{"compound": "a shorted capacitor of wurtzite Al0.67Sc0.33N (0001) between Pt(111) electrodes", "system": "8 cation planes thick, ordered alloy with zigzag chains of the rarer cation, fcc Pt strained to fit the film, abrupt single-domain model", "method": "TASK on r2SCAN+rVV10 geometries", "remark": "not checked against measurements", "out-of-plane electric field in the film (negative if it opposes the polarization) [MV/cm]": 2.1}